TaBO4 (space group I41/amd) / HSE06 / electronic dielectric constant: 4.47 / lowest zone-center optical phonon frequency: 169 cm⁻¹ / maximum zone-center phonon frequency with LO-TO splitting: 1195 cm⁻¹